DFT results

[PET-OMat-S (machine-learned potential)] ordered AlAs0.8Sb0.2 (space group I-4) (remark: without LO-TO splitting): highest phonon wavenumber at q = 0 (without LO–TO splitting) = 340 cm^-1
[r2SCAN+D3(BJ)] W3MoS4Te4 (space group P3m1), -3% biaxial strain parallel to (0001) (remark: without LO-TO splitting): highest phonon wavenumber at q = 0 (without LO–TO splitting) = 435 cm^-1
[DFT-r2SCAN] SrCdS2O8 (space group R-3) (remark: without LO-TO splitting): highest phonon wavenumber at q = 0 (without LO–TO splitting) = 1172 cm^-1
[DFT-PBEsol] Al2BAs3 (space group P3m1) (remark: without LO-TO splitting): highest phonon wavenumber at q = 0 (without LO–TO splitting) = 628 cm^-1